Computed values

Mg8S4Se3Te (P3m1, No. 156) (+0.75% biaxial strain in the (0001) plane) was studied in LDA, where its mean electron mass equals 0.20 electron masses.

A 2D sheet of LaYGeI2 (-0.75% biaxial strain in its plane) was studied in PW91+SOC (remark: doubtful: the gap is so narrow that the bands may be inverted), where its mean electron mass equals 0.23 electron masses.

Within optB88-vdW, scheelite-type AgTcO4 (I41/a) is found to have a mean electron mass of 1.07 electron masses.

Ga2Al2AsP3 (Fmm2, No. 42) (+2% uniaxial strain along [010], other dimensions held) was studied in PBE, where its mean electron mass equals 0.18 electron masses.

NaLiC2 (Imm2) (+3% biaxial strain in the (010) plane, other dimensions held) was studied in PBE+D4, where its mean electron mass equals 1.14 electron masses.

ZrSn2S6 (C2/m, No. 12) (-2.25% biaxial strain in the (001) plane, other dimensions held) was studied in GLLB-SC, where its mean electron mass equals 0.73 electron masses.

SrCaSb4O12 (P-31m) was studied in r²SCAN, where its mean electron mass equals 0.42 electron masses.

A 2D sheet of SnO2 (-1% uniaxial strain in its plane, at right angles to a shortest lattice vector) was studied in PBE, where its mean electron mass equals 0.36 electron masses.

GeSi9 (I-4m2, No. 119) was studied in r²SCAN, where its mean electron mass equals 0.26 electron masses.

Within SCAN, Zn3SSe2 (Imm2, No. 44) is found to have a mean electron mass of 0.15 electron masses.

Within rev-vdW-DF2, WMoSTe3 (Pmc21, No. 26) (+3% biaxial strain in the (001) plane, other dimensions held) is found to have a mean electron mass of 0.57 electron masses.

Pb2ZrTiO6 (Pmm2, No. 25) was studied in LDA (remark: doubtful), where its mean electron mass equals 0.86 electron masses.

GeSiO4 (Cmmm, No. 65) was studied in LDA, where its mean electron mass equals 0.36 electron masses.

LiBiO2 (P4mm, No. 99) was studied in r²SCAN, where its mean electron mass equals 0.50 electron masses.

Sr2HfSnO6 (P4/mcc, No. 124) was studied in PBEsol, where its mean electron mass equals 0.45 electron masses.

Cd3Br4Cl2 (P-1, No. 2) (-1.2% biaxial strain in the (100) plane) was studied in LDA, where its mean electron mass equals 0.26 electron masses.

Within r2SCAN+D3(BJ), BrF3 (Cmc21, No. 36) (+3% uniaxial strain along [001], other dimensions held) is found to have a mean electron mass of 1.62 electron masses.

Within GFN1-xTB (tight binding), 33R-SiC (R3m) is found to have a mean electron mass of 0.58 electron masses. Experimentally, SiC (phase not stated) has an electron mass of 0.6 m_e.

LaBiAl2O6 (I-42m, No. 121) (+1.5% uniaxial strain along [100]) was studied in LDA, where its mean electron mass equals 0.28 electron masses.

W3MoS2Se6 (P3m1, No. 156) (+2.4% uniaxial strain along [11-20], other dimensions held) was studied in PBE+D3(BJ) (remark: doubtful), where its mean electron mass equals 0.48 electron masses.

CsTlCl3 (Fm-3m, No. 225) was studied in rSCAN, where its mean electron mass equals 0.31 electron masses.

Within PBE, K2MgHfO4 (C2/m, No. 12) (-2% uniaxial strain along [001]) is found to have a mean electron mass of 0.79 electron masses.

Within PBEsol, Sc2In3AlN6 (Pm) (+2% uniaxial strain along [100]) is found to have a mean electron mass of 0.31 electron masses.

NaInClI (P4/mmm) was studied in LAK, where its mean electron mass equals 0.22 electron masses.